Formula & Space group & Case & Functional & Remark & Mean density of states in a window of roughly ±0.4 eV centred on E$_{F}$ [states/eV per atom] \\
\hline
orthorhombic C$_{4}$HfNb$_{2}$Ta & Cmmm & O incorporated on the C sublattice ($\mathrm{O_{C}}$) (next to 2 Hf, 2 Nb and 2 Ta), 6.25% O & r²SCAN & - & 0.276 \\
rhombohedral CNZr$_{2}$ & R$\bar{3}$m & - & PBEsol & - & 0.269 \\
monoclinic IrPdPt$_{2}$Si$_{4}$ & Pm & In incorporated on the Si sublattice ($\mathrm{In_{Si}}$) (site 3 of 4), 1 in 16 & PBEsol & - & 0.217 \\
orthorhombic GeNi$_{4}$Si$_{3}$ & Amm2 & Al incorporated on the Si sublattice ($\mathrm{Al_{Si}}$) (6-fold site), 16.7% Al & PBEsol & - & 0.233 \\
MoCoSi & F-43m & neutral Si vacancy, 24-atom cell & revPBE & doubtful & 0.721 \\
orthorhombic AlGaNP & Pmm2 & Si incorporated on the Ga sublattice ($\mathrm{Si_{Ga}}$), 1 in 8 & r2SCAN+D3(BJ)-ATM & - & 0.057 \\
monoclinic Hf$_{3}$O$_{2}$SnZr$_{2}$ & C2 & - & PBEsol & - & 0.601 \\
cubic niobium monocarbide & - & - & r2SCAN+rVV10 & - & 0.370 \\